Simulation summary

Compound & Symmetry & Theory & Remark & Magnetic moment per atom [μ_B/atom] \\
\hline
CeCuNTe & P4/nmm & r2SCAN & - & 0.0 \\
Mn6ZnSiC2 & Fm-3m & r2SCAN & - & 0.0 \\
manganese titanium oxide (Mn$_2$TiO$_6$) & P1 & r2SCAN+rVV10 & - & 0.3 \\
RbMn$_2$PPo & I4mm & r2SCAN & - & 0.0 \\
Sc-Os-Pd compound Sc$_6$OsPd$_2$ & P-62m & PBE & - & 0.0 \\
Pb2CoWO6 & C2/m & r2SCAN & - & 0.0 \\
double perovskite Cs$_2$InSbCl$_6$ & - & r2SCAN+rVV10 & - & 0.0 \\
α-sodium trioxovanadate(V) & - & PBE & - & 0.0 \\
CALYO (CaYAlO$_4$) & I4mm & PBE & - & 0.0 \\
cesium molybdenum oxide (CsMo$_3$O$_9$) & C2/m & r2SCAN+U & - & 0.0 \\
Zr-Fe-Co compound ZrFeCo$_4$ & F-43m & r2SCAN & - & 1.4 \\
HgPt(CN)$_2$ & P2$_1$ & r2SCAN+rVV10 & - & 0.0 \\
CoSeO4·H2O & C2/c & r2SCAN+U & - & 0.0 \\
NiTa3S6 & Cm & r2SCAN & the magnetic order is undecided & 0.2 \\
lithium cobalt tin oxide (Li$_2$CoSnO$_4$) & I-4m2 & r2SCAN+U & - & 0.0 \\
rubidium tantalum chloride (RbTaCl$_6$) & C2/c & r2SCAN+rVV10 & - & 0.0 \\